Calculated properties

GFN1-xTB (tight binding) gives ordered Hf0.25Ti0.75O2 [Cm, #8] (at 20 GPa) (remark: doubtful) a hole mass (harmonic mean over directions) of 2.312 m_e.